Simulation summary

Formula & Case & Method & Remark & Lower limit of log10 of the uptake rate on Mo(110) over that on SiOCH (150 °C) & Upper limit of log10 of the uptake rate on Mo(110) over that on SiOCH (150 °C) \\
\hline
bare Mo(110) vs. methylated amorphous SiO$_{2}$ standing in for SiOCH, σ(Si-CH$_{3}$) = 2.8 nm⁻², σ(OH) = 1.4 nm⁻² & initial uptake of bis(ethylcyclopentadienyl)ruthenium after the inhibitor butylphosphonic acid (100 Pa; a layer with a one-molecule gap in each cell wherever it stays, which leaves SiOCH with none), precursor gas at 10 Pa & transition-state theory on r2SCAN+rVV10 (no better than guessing on published processes) & this method missed its lab check on sticking probabilities; first steps on ideal surfaces, not a film's selectivity; one patch of a glass that a learned potential made; the limits are for a further step that takes 1 s or no time; the slab may have a lower form; this approach missed its lab check on selectivity; uptake on Mo(110) may be too low; uptake on SiOCH may be too high & -26.8 & -22.8 \\